Computed values

[r²SCAN] NaZnPO4 (P21/c): rms displacement of Na along the a axis at 298 K = 0.130 Å, RMS atomic displacement (Na, b axis, 298 K) = 0.139 Å, rms vibrational amplitude of sodium in the c direction at 298 K = 0.118 Å, rms displacement of Zn along the a axis at 298 K = 0.106 Å, RMS atomic displacement (Zn, b axis, 298 K) = 0.101 Å, rms vibrational amplitude of zinc in the c direction at 298 K = 0.099 Å
[r2SCAN+rVV10 and r2SCAN] ZrSnSe4 (No. 44): highest longitudinal piezoelectric constant e = 0.56 C/m2, max. longitudinal piezo coefficient d = 19.2 pC/N, max. piezo charge constant d (shear mode) = 17.8 pC/N, hydrostatic piezoelectric strain coefficient (magnitude) = 16.8 pC/N, maximum longitudinal piezoelectric voltage coefficient g33* = 210 mV m/N, max. coupling kt² = 11.3 %
[r²SCAN] RbNb2PS10 (No. 7), absolute temperature 300 K: cutoff frequency for 50% of the phonon heat transport in 100 nm grains = 70 cm-1, cutoff frequency for 90% of the phonon heat transport in 100 nm grains = 240 cm-1
[r2SCAN+U] WMoO4 (Cmmm): hull distance = 0.0 meV/atom, theoretical density = 8.08 g/cc
[r²SCAN] lithium oxide (Li2O) (No. 136), absolute temperature 300 K: κph ∥ a = 16 W/mK, b-axis lattice thermal conductivity = 16 W/mK, c-axis lattice thermal conductivity = 29 W/mK
[r²SCAN] SrCaGe (No. 62): Sr phonon band center = 93 cm-1, Ca phonon band center = 167 cm-1, Ge phonon band center = 118 cm-1
[r²SCAN] SrZr4N6 (No. 63): ω_max = 834 cm-1, ⟨ωph⟩ = 349 cm-1, TD derived from the average phonon frequency = 669 K, largest phonon band gap = 13 cm-1, zero-point vibrational energy (ZPVE) = 64.9 meV/atom, mass-specific isochoric heat capacity at 298 K = 0.396 J/g·K
[r²SCAN] In3O2F5 (No. 62), absolute temperature 600 K: median mean free path of heat-carrying phonons = 6.2 nm, median speed of heat-carrying phonons = 2.5 km/s, median phonon scattering time for heat-carrying modes = 2.0 ps
[r²SCAN] Sr2TaN3 (C2/c): hull distance = 0.0 meV/atom, cohesion energy = 5.68 eV/atom, theoretical density = 6.20 g/cc, SOC-corrected formation energy = -1.356 eV/atom
[r2SCAN+rVV10] Al2SbP (No. 122): Al phonon band center = 293 cm-1, Sb phonon band center = 126 cm-1, P phonon band center = 292 cm-1
[HSE06 + SOC] anorthite (CAS2) (No. 2), mobile holes (h⁺) (remark: The holes are so heavy that they may hop rather than move in bands, which the calculation assumes): thermoelectric power at 900 K and a carrier density of 1e+18 cm⁻³ = 832 μV/K, thermoelectric power at 900 K and a carrier density of 1e+19 cm⁻³ = 633 μV/K, thermoelectric power at 900 K and a carrier density of 1e+20 cm⁻³ = 435 μV/K, thermoelectric power at 900 K and a carrier density of 1e+21 cm⁻³ = 236 μV/K
[r²SCAN] Mg3ZnO4 (No. 47), absolute temperature 600 K: median mean free path of heat-carrying phonons = 27 nm, median speed of heat-carrying phonons = 5.0 km/s, median phonon scattering time for heat-carrying modes = 5.8 ps
[r²SCAN] Mg4SnSi (R-3m): rms vibrational amplitude of magnesium in the c direction at 298 K = 0.104 Å, root mean square atomic displacement (Mg, ⊥ c, 298 K) = 0.108 Å, rms vibrational amplitude of tin in the c direction at 298 K = 0.088 Å, root mean square atomic displacement (Sn, ⊥ c, 298 K) = 0.095 Å, rms vibrational amplitude of silicon in the c direction at 298 K = 0.089 Å, root mean square atomic displacement (Si, ⊥ c, 298 K) = 0.093 Å
[r2SCAN+rVV10] gold difluoride (AuF2) (No. 64): ω_max = 510 cm-1, highest LO phonon frequency at Γ = 510 cm-1, ⟨ωph⟩ = 206 cm-1, TD derived from the average phonon frequency = 395 K, largest phonon band gap = 0 cm-1, zero-point vibrational energy (ZPVE) = 38.3 meV/atom
[r²SCAN] RuPS (No. 14): Ru phonon band center = 231 cm-1, P phonon band center = 342 cm-1, S phonon band center = 355 cm-1
[HSE06 + SOC] SrInAsO (No. 186), mobile holes (h⁺): peak τ-scaled power factor σS²/τ at 300 K = 6.1 ×10¹⁰ W/(m K² s), peak τ-scaled power factor σS²/τ at 600 K = 20 ×10¹⁰ W/(m K² s), peak τ-scaled power factor σS²/τ at 900 K = 36 ×10¹⁰ W/(m K² s)